Calculated properties

HSE06 predicts that a 2D slab of antimony telluride (double layer, interlayer rotation 180°, Te–Te eclipsed across the interface) has an ionization potential of 4.99 eV.